Cs2MnF4 (I4/mmm): calculated and measured properties

### Lattice constant a
| source | value | notes |
|---|---|---|
| r²SCAN | 4.336 Å | calculated |
| HSE06 | 4.367 Å | calculated |
| lab | 4.31 Å | tetragonal, high-temperature form, X-ray powder diffraction |

### Lattice constant c
| source | value | notes |
|---|---|---|
| HSE06 | 14.8 Å | calculated |
| r²SCAN | 14.65 Å | calculated |
| lab | 14.63 Å | tetragonal, high-temperature form, X-ray powder diffraction |